DFT results

[DFT (r2SCAN)] ScAgGaSn (Pmmm, no. 47): states at the Fermi level = 0.33 per eV per atom
[DFT (r2SCAN)] Ta₂Se (C2/m, no. 12): states at the Fermi level = 0.50 per eV per atom
[DFT (r2SCAN)] Rh₆Sn₃B₂Bi₂ (P6̄2m, no. 189): states at the Fermi level = 0.40 per eV per atom
[DFT (r2SCAN)] Sr₂CaNi₇B₂ (R3̄m, no. 166): states at the Fermi level = 0.20 per eV per atom
[DFT (r2SCAN)] Co3Pt (Pmmm): states at the Fermi level = 0.73 per eV per atom
[DFT (r2SCAN)] LaCuGe₃ (P2/m, no. 10): states at the Fermi level = 0.22 per eV per atom
[DFT (r2SCAN)] SmPdSn (Pnma, no. 62): states at the Fermi level = 0.54 per eV per atom
[DFT (r2SCAN)] LaRhSi₂ (Pnma, no. 62): states at the Fermi level = 0.44 per eV per atom
[DFT (r2SCAN)] MgPt₂Zn₃ (P6/mmm, no. 191): states at the Fermi level = 0.33 per eV per atom
[r2SCAN+rVV10] In₂Se (Cmcm, no. 63): states at the Fermi level = 0.21 per eV per atom
[DFT (r2SCAN)] Sc2Fe (C2/m): states at the Fermi level = 0.75 per eV per atom
[r2SCAN+rVV10] La₆SnP₂Te₃ (C2/m, no. 12): states at the Fermi level = 0.41 per eV per atom